Computed values

Ba2ZrHfO6 (space group P4/mmm), started as Pmmm by MACE-MPA-0 (machine-learned potential) => ΔEf -3.45 eV per atom
Ta5NbN3 (space group Cm, monoclinic) by MACE-MPA-0 (machine-learned potential) => ΔEf -0.90 eV per atom
L21 NbRu2Al by PBEsol => ΔEf -0.64 eV per atom
Ga4PSb2As (space group Pm, monoclinic) by PBE => ΔEf -0.24 eV per atom
YFe2C2 (space group Fddd, orthorhombic) by PBE => ΔEf -0.28 eV per atom
In3PAs2 (space group C2, monoclinic), ordering with C2 symmetry, 50% of pairs unlike by r2SCAN => ΔEf -0.39 eV per atom
YbMg2Sb2 (space group P-3m1, trigonal) by PET-OMat-S (machine-learned potential) (remark: doubtful: it relaxed to a cell whose proportions differ from the given one's by over 8%) => ΔEf -0.53 eV per atom
Sr2BN2Cl (space group R-3m, rhombohedral) by PBE => ΔEf -1.69 eV per atom
HfNb2CN2 (space group P-3m1, trigonal) by revPBE (remark: doubtful: it includes the strain energy of another functional's geometry) => ΔEf -1.03 eV per atom
NbMo3N4 (space group C2/m, monoclinic) by PBEsol => ΔEf -0.79 eV per atom
ZrTaNbN3 (space group Imm2, orthorhombic) by rev-vdW-DF2 (remark: doubtful: it includes the strain energy of another functional's geometry) => ΔEf -1.47 eV per atom
Mg2Cu3O5 (space group Imm2, orthorhombic) by TPSS (remark: doubtful: it includes the strain energy of another functional's geometry) => ΔEf -1.25 eV per atom
Na2CoPbO4 (space group C2/m) by PBE => ΔEf -1.15 eV per atom
Ti2Nb2CN3 (space group Pmmm, orthorhombic) by optB88-vdW (remark: doubtful: it includes the strain energy of another functional's geometry) => ΔEf -1.46 eV per atom
Cd2Hg6S7Se (space group Cm, monoclinic) by PBEsol+D3(BJ) => ΔEf -0.40 eV per atom
ordered W0.25Mo0.75S2 (space group Pmm2, orthorhombic) by LDA (remark: doubtful: it includes the strain energy of another functional's geometry) => ΔEf -1.08 eV per atom
Ti2NbNiSi8 (space group Pmm2, orthorhombic) by PET-OMat-S (machine-learned potential) => ΔEf -0.35 eV per atom
CsInSe3 (space group P21/c, monoclinic) by PBE (remark: doubtful: it includes the strain energy of another functional's geometry) => ΔEf -0.72 eV per atom
TiTaNbN3 (space group I4mm, tetragonal) by PBEsol => ΔEf -1.43 eV per atom
RuCo2TiSi8 (space group P4/mmm, tetragonal) by SevenNet-l3i5 (machine-learned potential) => ΔEf -0.39 eV per atom
Mo2Cr2CN3 (space group P3m1) by PET-OMat-S (machine-learned potential) => ΔEf -0.41 eV per atom
Sc2YN3 (space group Immm, orthorhombic) by r2SCAN => ΔEf -2.06 eV per atom
CuBi2TiO6 (space group P4mm, tetragonal) by MACE-MPA-0 (machine-learned potential) (remark: doubtful: it includes the strain energy of another functional's geometry) => ΔEf -1.69 eV per atom
VPtTe4 (space group P2/m, monoclinic) by LDA (remark: doubtful: it includes the strain energy of another functional's geometry) => ΔEf -0.27 eV per atom
GeSnC (space group P3m1, trigonal) by PBEsol => ΔEf 0.62 eV per atom
ZrNiGe2Si2 (space group F222, orthorhombic) by PET-OMat-S (machine-learned potential) => ΔEf -0.14 eV per atom
AuCu5I6 (space group P3m1, trigonal) by PBE (remark: doubtful: it includes the strain energy of another functional's geometry) => ΔEf -0.20 eV per atom
Hf2CN (space group Imma, orthorhombic) by PBEsol => ΔEf -1.57 eV per atom
Pt2Pd3Ge2Si3 (space group P3m1) by WC (remark: doubtful: it includes the strain energy of another functional's geometry) => ΔEf -0.20 eV per atom
ordered GaTe0.5S0.5 (space group Fmmm, orthorhombic) by PET-OMAD-S (machine-learned potential) => ΔEf -0.32 eV per atom
Ag2NiGeTe4 (space group I-42m) by PBEsol => ΔEf 0.14 eV per atom
ZrTi2Ta2N5 (space group R3m) by LAK (remark: doubtful: it includes the strain energy of another functional's geometry) => ΔEf -1.41 eV per atom